Computed values

| formula | symmetry | functional | result |
|---|---|---|---|
| Ag2UBr6 | R-3 | r²SCAN+U | 4d orbital population per Ag atom (occupied states) 9.9; DOS-weighted average of E − E_VBM over occupied Ag 4d states -2.19 eV; 6d orbital population per U atom (occupied states) 2.2; 5f orbital population per U atom (occupied states) 2.8; DOS-weighted average of E − E_VBM over occupied U 5f states -0.86 eV; 4p orbital population per Br atom (occupied states) 5.3 |
| F₅Mn₆O₇ | P1, triclinic | r²SCAN+U | formation energy -2.25 eV per atom |